Simulation summary

With DFT-r2SCAN, we obtain for Ti2MnPd9 [P4/mmm] a magnitude of C_Q(Mn) of 5.75 MHz and a frequency of the uppermost Mn NQR line of 1.73 MHz.